Simulation summary

| Crystal | Space group | Functional | Remark | Result |
|---|---|---|---|---|
| Ta$_{3}$RuAl$_{2}$C | Fd$\bar{3}$m | r²SCAN | - | magnitude of e²qQ/h at the Ru site 41.8 MHz; maximum ruthenium nuclear quadrupole resonance (NQR) frequency 12.5 MHz; EFG tensor eigenvalue V$_{zz}$ for Al 1.34 ×10²¹ V/m²; Al quadrupolar asymmetry parameter η$_{Q}$ 0.00; magnitude of e²qQ/h at the Al site 4.74 MHz; maximum aluminum nuclear quadrupole resonance (NQR) frequency 1.42 MHz |
| Ti4CO | I41md | r²SCAN | - | bulk resistivity times mean free path along the axis where the product is largest 33.2 ×10⁻¹⁶ Ω m² |
| FePt$_{2}$Cu$_{3}$ | Fddd | r²SCAN | - | magnetic moment per atom 0.58 Bohr magnetons per atom |
| BaAgTaS$_{4}$ | P2$_{1}$/m | r2SCAN+rVV10 | - | nearest-neighbour Ta–S distance 2.27 Å; nearest-neighbour Ag–S distance 2.50 Å; nearest-neighbour Ba–S distance 3.13 Å |
| CaNiIr | Imma | r²SCAN | - | heat of formation -0.40 eV per atom |
| La$_{2}$CF | R3m | r²SCAN | - | interband contribution to ε$_{2}$ at 3 eV 10; interband contribution to ε$_{2}$ at 5 eV 4.0 |
| Na$_{2}$Ca$_{3}$PuS$_{6}$ | C2/m | r2SCAN shifted to the HSE06 gap | - | calculated absorption onset energy minus bandgap 0.14 eV; direct absorption edge (α = 10 μm⁻¹) 2.67 eV; coefficient of direct absorption for 589 nm light 3.7 per μm; photovoltaic efficiency limit of a 0.5 μm film from direct optical transitions 21.3 % |
| SrSnBi$_{2}$ | P4/mmm | r2SCAN+rVV10 | - | real relative permittivity (n² − k²) at 633 nm -20; imaginary part of the dielectric constant at a wavelength of 633 nm 16 |
| BaAu3In4 | P4/mmm | r²SCAN | - | V/N 25.2 Å3/atom |
| Sc2Pt2SbAs | Pm | r²SCAN | - | elastic constant C$_{11}$ 213 GPa; elastic constant C$_{12}$ 82.1 GPa; elastic constant C$_{13}$ 81.6 GPa; elastic constant C$_{22}$ 205 GPa; elastic constant C$_{23}$ 90.1 GPa; elastic constant C$_{33}$ 205 GPa |
| MnFe$_{2}$Ir$_{5}$ | Pbam | r²SCAN | - | EFG tensor eigenvalue V$_{zz}$ for Mn 2.46 ×10²¹ V/m²; Mn quadrupolar asymmetry parameter η$_{Q}$ 0.64; magnitude of e²qQ/h at the Mn site 19.6 MHz; maximum manganese nuclear quadrupole resonance (NQR) frequency 5.50 MHz; EFG tensor eigenvalue V$_{zz}$ for Fe -1.04 ×10²¹ V/m²; Fe quadrupolar asymmetry parameter η$_{Q}$ 0.89 |
| Na$_{4}$PoS | I4$_{1}$/amd | r2SCAN+rVV10 | - | Po 6p electron count per atom (filled states) 5.3; DOS-weighted average of E − E$_{VBM}$ over occupied Po 6p states -0.68 eV; S 3p electron count per atom (filled states) 5.4; DOS-weighted average of E − E$_{VBM}$ over occupied S 3p states -1.24 eV |
| MnCuAu$_{6}$ | C2/m | r²SCAN | - | nearest-neighbour Cu–Au distance 2.81 Å; nearest-neighbour Au–Au distance 2.82 Å; nearest-neighbour Mn–Au distance 2.86 Å |
| IrAg$_{2}$Sn$_{8}$ | P$\bar{1}$ | r²SCAN | - | partial DOS of Ir 5d states at E$_{F}$ per eV and Ir atom 0.47; partial DOS of Ag 4d states at E$_{F}$ per eV and Ag atom 0.066; partial DOS of Sn 5s states at E$_{F}$ per eV and Sn atom 0.072; partial DOS of Sn 5p states at E$_{F}$ per eV and Sn atom 0.37 |
| Cu$_{3}$Sn$_{4}$ | R$\bar{3}$m | r²SCAN | - | heat of formation 0.06 eV per atom |
| C32H20N4 | P-1 | r2SCAN+rVV10 | - | C 2p electron count per atom (filled states) 2.7; DOS-weighted average of E − E$_{VBM}$ over occupied C 2p states -5.55 eV; H 1s electron count per atom (filled states) 0.7; DOS-weighted average of E − E$_{VBM}$ over occupied H 1s states -6.73 eV; N 2p electron count per atom (filled states) 3.2; DOS-weighted average of E − E$_{VBM}$ over occupied N 2p states -5.18 eV |
| CrFe$_{14}$Zn | Cmmm | r²SCAN | - | local magnetic moment on Cr -2.74 μB; local magnetic moment on Zn -0.07 μB |
| Cr2NbSe6 | C2/m | r2SCAN+rVV10 | - | heat of formation -0.77 eV per atom |
| LiTbO$_{2}$ | Pnma | r²SCAN | 4f levels left out | energy above the ground-state hull 0.0 meV atom⁻¹; crystallographic density D$_{x}$ 6.53 g/cc |
| Cs2In3 | I4/mmm | r²SCAN | - | average Bader volume of Cs 42.5 Å3; average Bader volume of In 39.6 Å3 |
| CuNiP$_{2}$O$_{7}$ | P$\bar{1}$ | r2SCAN+U | - | splitting between the top valence band and the next same-spin band 0.00 eV |
| ScZrSn$_{2}$ | P2/c | r²SCAN | - | EFG tensor eigenvalue V$_{zz}$ for Sc -0.27 ×10²¹ V/m²; Sc quadrupolar asymmetry parameter η$_{Q}$ 0.87; magnitude of e²qQ/h at the Sc site 1.42 MHz; maximum scandium nuclear quadrupole resonance (NQR) frequency 0.279 MHz; EFG tensor eigenvalue V$_{zz}$ for Zr -1.24 ×10²¹ V/m²; Zr quadrupolar asymmetry parameter η$_{Q}$ 0.58 |
| Sr$_{2}$CoO$_{4}$ | Cmce | r2SCAN + spin-orbit coupling | - | magnetic anisotropy constant K 0.0060 MJ/m³; magnetic anisotropy energy (MAE) 0.0034 meV per magnetic atom; spin-only saturation magnetization μ₀M_s 0.38 T |
| BaAu$_{6}$Ge$_{2}$ | P4/mmm | r²SCAN | metallic, and in good metals electrons carry most of the heat | ratio of bulk to shear moduli (K/G) 3.39; longitudinal sound velocity 2.92 km s⁻¹; transverse sound velocity 1.34 km s⁻¹; mean sound velocity v$_{m}$ 1.52 km s⁻¹; θ$_{D}$ 165 K; theoretical minimum κ$_{L}$ 0.42 W m⁻¹ K⁻¹ |